## Ti₄Cu₃ (space group No. 191)
PET-OMAD-S (machine-learned potential) results
GH: 54.47 GPa
Young's modulus (Voigt–Reuss–Hill average): 142.4 GPa
c11: 206.0 GPa
c12: 86.24 GPa
c13: 83.85 GPa
c33: 186.2 GPa

## PdPtAuZn (space group No. 139)
DFT-HSE06 results
electronic density of states near the Fermi level (within about 0.4 eV): 0.236 states/eV per atom

## WPt₆Au (space group No. 123), Ga replacing Au, on 1 of 4 sublattice sites
DFT-PBEsol results
substitution energy: -1.58 eV

## 1T-HfTe₂, Ta replacing Hf, on 1 of 9 sublattice sites
r2SCAN+rVV10 results
remark: doubtful: it includes the strain energy of another functional's geometry
substitution energy: 2.06 eV

## AlB2-type CrB2 (space group P6/mmm), (10-11) surface, 5.8 Å film
TM results
remark: doubtful: it includes the strain energy of another functional's geometry
surface formation energy: 2.10 J m-2

## MnPt₇Si₂(100) slab (space group No. 139), 7.9 Å slab
DFT (LDA) results
remark: not the ground state; doubtful: it includes the strain energy of another functional's geometry
surface formation energy: 2.36 J m-2

## VMoO5 (space group P4/n), Cr substituting for V, 1 in 4
rVV10 results
electronic density of states near the Fermi level (within about 0.4 eV): 0.205 states/eV per atom
spin polarisation of the electronic states near the Fermi level: 59.90 %
total spin magnetic moment of the cell: 4.906 μ_B
maximum site-projected spin moment: 1.415 μ_B

## InGa₄Al₃N₈ (space group No. 8), neutral vacant N site (site 2 of 8), supercell of 32 atoms
r2SCAN+rVV10 results
theoretical largest gap near EF: 1.753 eV
theoretical E_LUMO − E_HOMO: 0.161 eV

## In₈N₅As₃ (space group No. 156)
DFT-r2SCAN results
electronic density of states near the Fermi level (within about 0.4 eV): 0.084 states/eV per atom

## CuMnSeTe (space group Cm), neutral Cu-on-Mn antisite, 32-atom cell
DFT-HSE06 results
electronic density of states near the Fermi level (within about 0.4 eV): 0.399 states/eV per atom
spin polarisation of the electronic states near the Fermi level: 6.64 %
total spin magnetic moment of the cell: 4.065 μ_B
maximum site-projected spin moment: 4.354 μ_B

## H₂Cd₂O₃ (space group No. 164), two-dimensional crystal, number of layers: 1
GW (G0W0@PBE) results
theoretical VBM–CBM gap: 2.60 eV

## Sr₂Ag₆In (space group No. 164)
DFT-PBEsol results
atomic volume: 22.4 Å³/atom

## FeAg₃F₇ (space group No. 65), neutral vacant Ag site (8-fold site), supercell of 33 atoms
DFT-r2SCAN results
remark: not the ground state
average displacement of first-nearest-neighbor atoms away from the defect site: 0.213 angstrom
max. displacement of host atoms: 0.377 angstrom

## Y₅AgIn₄ (space group No. 123), Ge replacing In (14-fold site), on 1 of 16 sublattice sites
DFT-r2SCAN results
a: 3.596 angstrom
unit-cell parameter c: 19.91 angstrom
mean dopant-site bond length (CN = 14): 3.411 angstrom
relative change in mean atomic volume: -0.885 %

## NiAuSn₂(100) slab (space group No. 59), 7.7 Å slab
DFT (LDA) results
electronic density of states near the Fermi level (within about 0.2 eV): 0.568 states/eV per atom

## α-cristobalite SiO₂ (space group No. 92), Fe replacing Si, 25% Fe substitution
SCAN+rVV10 results
total spin magnetic moment of the cell: 4 μ_B
maximum site-projected spin moment: 3.233 μ_B

## HfCoSi (space group Pnma), Au substituting for Co, 1 in 8
BEEF-vdW results
electronic density of states near the Fermi level (within about 0.4 eV): 0.698 states/eV per atom

## MnCo₅Ga₄(101) slab (space group No. 123), 11.1 Å slab
DFT-r2SCAN results
remark: doubtful
surface formation energy: 2.20 J m-2

## delta-Pd2Al3 (space group P-3m1), (11-20) surface, 4.2 Å film
optB88-vdW results
electronic density of states near the Fermi level (within about 0.2 eV): 0.611 states/eV per atom

## ordered GeSe₀.₂₅Te₀.₇₅ (space group No. 26)
DFT-r2SCAN results
a: 8.267 angstrom
unit-cell parameter b: 4.329 angstrom
unit-cell parameter c: 12.13 angstrom

## Sr₃Pt (space group No. 149)
DFT-r2SCAN results
a: 7.435 angstrom
unit-cell parameter c: 7.103 angstrom

## ordered In₀.₅Al₀.₅S (space group No. 12)
r2SCAN+SOC results
electronic density of states near the Fermi level (within about 0.4 eV): 0.055 states/eV per atom

## YbPt₂B(112̄0) slab (space group No. 180), 3.6 Å slab
DFT-r2SCAN results
surface formation energy: 1.59 J m-2

## La4Pt (space group I4/m)
SOGGA results
electronic density of states near the Fermi level (within about 0.4 eV): 1.227 states/eV per atom

## ordered Ta₀.₇₅Nb₀.₂₅Ni₃ (space group No. 71)
DFT-r2SCAN results
density: 11.55 g/cc
average nearest-neighbour interatomic distance: 2.544 angstrom
a: 5.094 angstrom
unit-cell parameter b: 7.428 angstrom
unit-cell parameter c: 10.18 angstrom
average distance from Ta to its 12 nearest neighbors: 2.573 angstrom

## U₂SiGeO₇N (space group No. 1), closely spaced impurity pair
DFT-PBEsol results
a: 6.506 angstrom
unit-cell parameter b: 6.505 angstrom
unit-cell parameter c: 7.068 angstrom
minimum N–N separation: 2.700 angstrom

## InSb5Se4Te5 (space group Cm), sheet, 2 layers
r2SCAN+D3(BJ) results
remark: doubtful
average electron effective mass: 0.30 m0

## Ag8CuIn3 (space group P3m1), neutral Ag-on-Cu antisite, 48-atom cell, from the pure elements
DFT-PBEsol results
remark: doubtful
formation energy: -0.31 eV

## ordered Ga₀.₈Al₀.₂Sb (space group No. 119), Te replacing Sb (site 1 of 3), on 1 of 15 sublattice sites
DFT-HSE06 results
theoretical largest gap near EF: 0.783 eV
theoretical E_LUMO − E_HOMO: 0.000 eV
experimental value: Ga0.8Al0.2Sb (alloy, F-43m): band gap 0.94 eV (300 K, cast ingot, p-type 8.6e17 to 2.8e18 cm-3, optical)

## PdCoGe (space group No. 189), neutral vacant Ge site (next to 3 Co, 2 Ge and 6 Pd), supercell of 27 atoms
r2SCAN+rVV10 results
remark: not the ground state; doubtful
total spin magnetic moment of the cell: 15.31 μ_B

## LaY3Bi2AsTe (space group C2/m)
MACE-MPA-0 (machine-learned potential) results
polycrystalline shear wave velocity: 2.178 km s⁻¹
θD from elastic constants: 230.3 K

## Sc₄SbP₂S (space group No. 65)
DFT-r2SCAN results
compression modulus: 93 GPa